First-principles data

We ran PBE on NdMgZn2 [Fm-3m] and found that its density is 5.84 g/cm³, its energy above competing phases is -62 meV/atom and its states at Fermi level is 0.40 per eV per atom.